First-principles data

Li2MgTiO4 [I-4m2], neutral O vacancy (6-fold site), 40-atom cell, from the pure elements
functional: DFT (PBEsol)
remark: doubtful
formation energy: 5.87 eV

Mo₆NbTi [Amm2], neutral Ti_Mo (site 1 of 4), 32-atom cell, μ_i = μ_i(pure element)
functional: r2SCAN+SOC
remark: doubtful: it includes the strain energy of another functional's geometry
formation energy: 0.02 eV

I₄K₂NaTl [P2/m], neutral Oᵢ, 32-atom cell, μ_i = μ_i(pure element)
functional: DFT (PBEsol)
formation energy: 0.22 eV

YRuSi [P4/nmm], neutral Ru interstitial, 24-atom cell, from the pure elements
functional: MACE-MPA-0 (machine-learned potential)
formation energy: 1.07 eV

AlRh₇ [Fm-3m], neutral V_Rh (next to 12 Rh), 32-atom simulation cell, Al-rich chemical potentials
functional: PET-MAD-S 1.6 (machine-learned potential)
formation energy: 2.29 eV

Ti2PdCu2 [P4/nmm], neutral Ti vacancy (10-fold site), 40-atom cell, from the pure elements
functional: DFT (r2SCAN)
remark: doubtful
formation energy: 2.62 eV

In₅PdZr [P4/mmm], neutral Inᵢ, 28-atom cell, μ_i = μ_i(pure element)
functional: DFT (PBEsol)
formation energy: 1.86 eV

KNa2P [Pmmn], neutral He interstitial, 32-atom cell, from the pure elements
functional: DFT (PBEsol)
formation energy: 0.32 eV

Nb₂Ru₆TaTi₃ [P-3m1], neutral V_Ru (next to 4 Nb and 4 Ti), 36-atom cell, μ_i = μ_i(pure element)
functional: DFT (r2SCAN)
formation energy: 1.18 eV

hexagonal Bi₂Ge₂Te₅, neutral V_Te (next to 3 Ge), 36-atom cell, μ_i = μ_i(pure element)
functional: PET-OMat-S (machine-learned potential)
remark: doubtful: it includes the strain energy of another functional's geometry
formation energy: 1.38 eV

Au₄GeSb₃ [Pm-3m], neutral V_Au (next to 6 Sb), 32-atom cell, μ_i = μ_i(pure element)
functional: DFT (r2SCAN)
remark: doubtful
formation energy: 0.40 eV

FePt₉Zr₂ [P4/mmm], neutral Fe_Pt (site 4 of 4), 24-atom cell, μ_i = μ_i(pure element)
functional: DFT (r2SCAN)
remark: not the ground state
formation energy: 0.50 eV

Hf2TaGe2 [P4/mbm], neutral Ge vacancy, 30-atom cell, from the pure elements
functional: BLYP
remark: doubtful: it includes the strain energy of another functional's geometry
formation energy: 2.09 eV

HfTiSnS6 [Cm], neutral F interstitial, 27-atom cell, from the pure elements
functional: r2SCAN+D3(BJ)
formation energy: -1.89 eV

ordered Cd₀.₄Zn₀.₆S₀.₆Se₀.₄ [Imm2], neutral V_Cd (next to 4 S), 30-atom cell, μ_i = μ_i(pure element)
functional: DFT (r2SCAN)
formation energy: 4.29 eV

Rh2CuSi [P4/mmm], neutral He interstitial, 32-atom cell, from the pure elements
functional: SG4
remark: doubtful: it includes the strain energy of another functional's geometry
formation energy: 4.09 eV